Calculated properties

At the r2SCAN+rVV10 on r2SCAN geometries level, (111) cleavage through a layer of interstitial H in cubic Al (Fm-3m, No. 225) (Γ_H = 4.84 nm⁻² (1 per 3 primitive 2D cells), cell charge q = 0, cleaved between atomic planes spaced by 2.30 Å) (remark: not checked against measurements) shows a change in unrelaxed cleavage energy per H atom with respect to the pristine crystal of -0.51 eV, a critical stress σ_c for rigid cleavage, estimated at the r²SCAN peak-stress opening of 11.0 GPa and a relative change in maximum cleavage stress with respect to the pristine crystal, estimated at the separation where the r²SCAN traction peaks of -22.0 %.
At the PBEsol on rescaled r2SCAN geometries level, (111) cleavage through a layer of interstitial H in cubic Cu (Fm-3m, No. 225) (hydrogen sheet concentration 18.09/nm², equivalent to 1 in each primitive planar cell, neutral supercell, split at an interlayer distance of 2.06 Å) (remark: not checked against measurements) shows a change in unrelaxed cleavage energy per H atom with respect to the pristine crystal of -0.34 eV, a critical stress σ_c for rigid cleavage, estimated at the r²SCAN peak-stress opening of 18.0 GPa and a relative change in maximum cleavage stress with respect to the pristine crystal, estimated at the separation where the r²SCAN traction peaks of -24.1 %.